CaMgPd in Pnma, #62 was studied in PET-OMAD-S (machine-learned potential), where its ΔH_f equals -0.58 eV atom⁻¹.
Within LDA, Ti5AlPb2 in I4/mcm (remark: doubtful: it includes the strain energy of another functional's geometry) is found to have a ΔH_f of -0.26 eV atom⁻¹.
Cd₄Zn₂SeS₃Te₂ in Cm, #8 was studied in PBEsol, where its ΔH_f equals -0.47 eV atom⁻¹.
MgZr3Rh4 in R-3m was studied in r²SCAN+D3(BJ)-ATM, where its ΔH_f equals -0.83 eV atom⁻¹.
Ru3Rh2Co7 in P3m1 was studied in HSE06 (remark: doubtful), where its ΔH_f equals -0.04 eV atom⁻¹.
Al₄SeS₃Te₂ in Cm, #8 was studied in HSE06, where its ΔH_f equals -0.97 eV atom⁻¹.
Hg₆Te₅Se in Pm, #6 was studied in r2SCAN, where its ΔH_f equals -0.19 eV atom⁻¹.
Within r2SCAN, SmRh₂Ge₂ in I4/mmm, #139 (remark: doubtful: it includes the strain energy of another functional's geometry) is found to have a ΔH_f of -0.92 eV atom⁻¹.
Within MS2, ordered HfSi₀.₂₅Ge₀.₇₅ in Pm-3m, #221 (remark: doubtful: it includes the strain energy of another functional's geometry) is found to have a ΔH_f of -0.58 eV atom⁻¹.
ordered Hg₀.₅Zn₀.₅Se in Pmn2₁, #31 was studied in PBEsol, where its ΔH_f equals -0.42 eV atom⁻¹.
La₂Pt₂SiGe₃ in Amm2, #38 was studied in PET-OMat-S (machine-learned potential), where its ΔH_f equals -0.95 eV atom⁻¹.
Within HSE06, SrMg₂Zn₂In₂ in R-3m, #166 (remark: doubtful: it includes the strain energy of another functional's geometry) is found to have a ΔH_f of -0.24 eV atom⁻¹.